With r²SCAN molecular dynamics, we obtain for a recoiling O atom in HfO2 (monoclinic baddeleyite structure, axes a < b < c, β = 99°, bonded to 4 Hf, 192-atom cell at 0 K, kicked about 3° off [001], 50° from pointing at a bonded neighbour, on a line that passes 0.2 Å from the O atom 2.6 Å ahead, one trajectory after a recoil of 20.6 eV) (remark: may be off, as a trajectory didn't conserve energy well) a kinetic energy of the primary knock-on atom at 27.36 fs of 1.44 eV, a kinetic energy of the primary knock-on atom at 41.97 fs of 0.18 eV, a kinetic energy of the primary knock-on atom at 62.26 fs of 0.42 eV, a kinetic energy of the primary knock-on atom at 95.95 fs of 0.33 eV, a kinetic energy of the primary knock-on atom at 140.44 fs of 0.43 eV and a kinetic energy of the primary knock-on atom at 209.15 fs of 0.05 eV.